DFT results

Na₂SiSe₃ (No. 14); MACE-MPA-0 (machine-learned potential) (remark: without LO-TO splitting); ω_max(Γ): 474 cm-1
Pd5Pt (P-62m); r2SCAN meta-GGA (remark: without LO-TO splitting); ω_max(Γ): 210 cm-1